Calculated properties

The (100) facet of Rh-Pt-In compound Rh2PtIn [I4/mmm] (film 4.0 angstroms in thickness) was studied in r²SCAN, where its density of states within about 0.2 eV of the Fermi level equals 1.411 states/eV per atom.

Within HSE, the (100) facet of Ca-Zn-Ga compound CaZnGa3 [I4mm] (film 4.1 angstroms in thickness) is found to have a density of states within about 0.2 eV of the Fermi level of 0.374 states/eV per atom.

Within SOGGA, the (101) surface of Ti3WNi2 [P4/mmm] (11.7 Å film) is found to have a density of states within about 0.2 eV of the Fermi level of 1.243 states/eV per atom.

ReB2-type RuB2 was studied in GGA-PBEsol, where its density of states within about 0.2 eV of the Fermi level equals 0.374 states/eV per atom.

The (001) surface of MnRu3 [Pmmn] (9.2 Å film) was studied in TASK, where its density of states within about 0.2 eV of the Fermi level equals 0.970 states/eV per atom.

Within GGA-PBEsol, iron boride (Fe3B4) [Immm] is found to have a density of states within about 0.2 eV of the Fermi level of 0.586 states/eV per atom, a spin polarisation near the Fermi level of -34.35 %, a shear modulus (Hill average) of 145.2 GPa, a Young's modulus (Hill average) of 374.1 GPa, a largest spin moment on one atom of 1.175 μB and a Poisson's ratio (Hill average) of 0.288.

The (110) facet of Ca-Mg-Y compound CaMgY2 [P4/mmm] (film 5.3 angstroms in thickness) was studied in HSE12s, where its density of states within about 0.2 eV of the Fermi level equals 0.820 states/eV per atom.

A (10-11) surface slab of Mg-Ag-Sn compound Mg8Ag6Sn (slab thickness of about 13 Å, indexed in the ordered cell, Ag atoms nearest the surface replaced with Pd) was studied in r²SCAN, where its density of states within about 0.2 eV of the Fermi level equals 0.382 states/eV per atom.